Calculated properties

PBE+D3(BJ) run on Ti3LiS6 (space group P-3m1) finished: lattice constant a = 3.364 Å, c-axis length = 17.14 Å
r2SCAN+rVV10 run on FeSi-type rhenium monosilicide (001) surface, film thickness 9.5 Å finished: calculated VBM–CBM gap = 0.00 eV; vs experimental value: bulk ReSi (FeSi type, P213): band gap = 0 eV (a metal, no gap)
PBE+D3(BJ) run on GaIn2P3 (space group I-4m2) (remark: doubtful: it includes the strain energy of another functional's geometry) finished: formation enthalpy = -0.25 eV atom⁻¹
PET-MAD-S 1.6 (machine-learned potential) run on ZrHfAl4C5 (space group R3m) finished: volume = 11.9 Å³/atom
PBE+D3(BJ) run on NbTiS4 (space group P-6m2) finished: density of electronic states g(E) within roughly 0.4 eV on either side of the Fermi level = 0.548 states/eV per atom
PW91 run on LAO (LaAlO3) (space group I4/mcm), (100)-oriented surface, film thickness 10.8 Å (remark: doubtful: it includes the strain energy of another functional's geometry) finished: surface energy = 1.19 J/m2
r2SCAN run on cubic lead(II) fluoride (111) surface, film thickness 17.0 Å finished: IP = 6.76 eV
PBE run on HfTiO4 (space group P21212), V substituting for Ti, 1 in 4 finished: lattice constant a = 4.728 Å, lattice constant b = 5.128 Å, c-axis length = 5.664 Å, average nearest-neighbor distance at the 6-coordinate dopant site = 1.978 Å, change in cell volume per atom = -0.038 %
PBE run on Ga3In2P5 (010) surface (space group Cm), film thickness 8.0 Å finished: IP = 5.31 eV
r2SCAN run on zinc(II) oxide (ZnO), (100) film, ~11 Å thick, outermost Zn replaced by Cu (remark: doubtful: a missing or small moment may come from starting with too little spin, or none) finished: calculated VBM–CBM gap = 0.00 eV
PBEsol run on titania-II (space group Pbcn), Cl at the O position, 1 out of 16 finished: energy of substitution = 3.74 eV
LDA run on SnGeSi14 (space group P-42m), neutral Si-site vacancy (site 2 of 5), 32-atom simulation cell, with respect to the elemental phases finished: formation energy = 2.92 eV
MACE-MPA-0 (machine-learned potential) run on Cs2SiAs2 (space group Ibam) finished: formation enthalpy = -0.47 eV atom⁻¹
PBE+D3(BJ) run on BiSbSTe2 (space group R3m) finished: lowest zone-centre optic mode frequency (negative when imaginary) = 47.11 cm⁻¹
r2SCAN run on NbTa2C3 (space group Immm) finished: density of electronic states g(E) within roughly 0.4 eV on either side of the Fermi level = 0.307 states/eV per atom
PBE+D3(BJ) run on H2CuSO5 (space group P-1), sheet, 1L nanosheet finished: cleaving energy = 0.70 J/m2